{"formula": "SnInZn2Sr", "sg": "I4mm", "xc": "r2SCAN", "calculated fundamental gap including spin–orbit effects [eV]": 0.00}